First-principles data

1. Si$_7$C$_4$N$_4$ in No. 156: HSE06 theoretical E$_g$ (direct) 4.62 eV
2. CaY$_2$HfO$_6$ in No. 146: HSE06 theoretical band gap 6.41 eV
3. V$_4$C$_2$N in No. 15: r²SCAN cell volume per atom 9.9 A^3/atom
4. Ti3Co2Ni4Sn3 in P-3m1: r²SCAN maximum magnetic moment on an individual atom 1.50 μB, magnetisation μ$_{0M}$ 0.00 T, unsigned degree of spin polarisation at E$_F$ 0.0 %, ferromagnetic stabilization energy relative to the lowest competing magnetic order -16 meV per magnetic atom